DFT results

Task: estimate the detailed balance with unit sticking on r2SCAN+rVV10//rev-vdW-DF2 result for cyclo[CH(CH3)CH2CH2CH2CH2] adsorbed on Ir(100) (remark: the same calculation in rev-vdW-DF2 missed its lab check on binding energies).
Answer: log10 of the desorption rate constant in s⁻¹ (200 °C) 5.6, log10 of the desorption rate constant in s⁻¹ (300 °C) 7.5 and log10 of the desorption rate constant in s⁻¹ (400 °C) 8.8

Task: estimate the detailed balance with unit sticking on RPBE//rev-vdW-DF2 result for CH3N(CH3)CH2C(CH3)O adsorbed on the Al-terminated NiAl(100) surface (remark: the same calculation in rev-vdW-DF2 missed its lab check on binding energies).
Answer: log10 of the desorption rate constant in s⁻¹ (200 °C) 1.8, log10 of the desorption rate constant in s⁻¹ (300 °C) 5.0 and log10 of the desorption rate constant in s⁻¹ (400 °C) 7.3

Task: estimate the detailed balance with unit sticking on r2SCAN+rVV10//rev-vdW-DF2 result for HCHO adsorbed on the Al-terminated Ni2Al3(10-11) surface (remark: the same calculation in rev-vdW-DF2 missed its lab check on binding energies).
Answer: log10 of the desorption rate constant in s⁻¹ (200 °C) -11.4, log10 of the desorption rate constant in s⁻¹ (300 °C) -6.4 and log10 of the desorption rate constant in s⁻¹ (400 °C) -2.9

Task: estimate the detailed balance with unit sticking on r2SCAN+rVV10//rev-vdW-DF2 result for CH3Br adsorbed on Al-terminated D023-ZrAl3(110) (remark: the same calculation in rev-vdW-DF2 missed its lab check on binding energies).
Answer: log10 of the desorption rate constant in s⁻¹ (200 °C) 10.6, log10 of the desorption rate constant in s⁻¹ (300 °C) 11.2 and log10 of the desorption rate constant in s⁻¹ (400 °C) 11.6

Task: estimate the detailed balance with unit sticking on RPBE//rev-vdW-DF2 result for C2H4/Rh(100) (remark: the same calculation in rev-vdW-DF2 missed its lab check on binding energies).
Answer: log10 of the desorption rate constant in s⁻¹ (200 °C) 9.5, log10 of the desorption rate constant in s⁻¹ (300 °C) 10.6 and log10 of the desorption rate constant in s⁻¹ (400 °C) 11.4

Q: What does detailed balance with unit sticking on optB88-vdW//rev-vdW-DF2 give for NiCl2/Ni(111) (remark: the same calculation in rev-vdW-DF2 missed its lab check on binding energies)?
A: The log10 of the desorption rate constant in s⁻¹ (200 °C) is -16.1, the log10 of the desorption rate constant in s⁻¹ (300 °C) is -10.4 and the log10 of the desorption rate constant in s⁻¹ (400 °C) is -6.5.

Task: estimate the detailed balance with unit sticking on rev-vdW-DF2 result for Al(Me-amd)(C2H5)2 adsorbed on Al/Cu-terminated η2-CuAl(001) (axes b < c < a) (Me-amd: N,N'-dimethylacetamidinate) (remark: this method missed its lab check on binding energies).
Answer: log10 of the desorption rate constant in s⁻¹ (200 °C) 2.4, log10 of the desorption rate constant in s⁻¹ (300 °C) 5.8 and log10 of the desorption rate constant in s⁻¹ (400 °C) 8.2

Task: estimate the detailed balance with unit sticking on rev-vdW-DF2 result for CH3CHNH/Pt(111) (remark: this method missed its lab check on binding energies).
Answer: log10 of the desorption rate constant in s⁻¹ (200 °C) 3.2, log10 of the desorption rate constant in s⁻¹ (300 °C) 5.8 and log10 of the desorption rate constant in s⁻¹ (400 °C) 7.6

Task: estimate the detailed balance with unit sticking on rev-vdW-DF2 result for MoCl4 adsorbed on Mo/Si-terminated tetragonal MoSi2(110) (remark: this method missed its lab check on binding energies).
Answer: log10 of the desorption rate constant in s⁻¹ (200 °C) -34.6, log10 of the desorption rate constant in s⁻¹ (300 °C) -25.4 and log10 of the desorption rate constant in s⁻¹ (400 °C) -18.9

Q: What does detailed balance with unit sticking on r2SCAN+rVV10//rev-vdW-DF2 give for Co(acac)3 adsorbed on Co/Si-terminated CoSi2(110) (acac: acetylacetonate) (remark: the same calculation in rev-vdW-DF2 missed its lab check on binding energies)?
A: The log10 of the desorption rate constant in s⁻¹ (200 °C) is -4.2, the log10 of the desorption rate constant in s⁻¹ (300 °C) is 0.5 and the log10 of the desorption rate constant in s⁻¹ (400 °C) is 3.8.

Q: What does detailed balance with unit sticking on optB88-vdW//rev-vdW-DF2 give for N2 on θ-CuAl2(101), Al/Cu termination (remark: the same calculation in rev-vdW-DF2 missed its lab check on binding energies)?
A: The log10 of the desorption rate constant in s⁻¹ (200 °C) is 12.0, the log10 of the desorption rate constant in s⁻¹ (300 °C) is 12.1 and the log10 of the desorption rate constant in s⁻¹ (400 °C) is 12.1.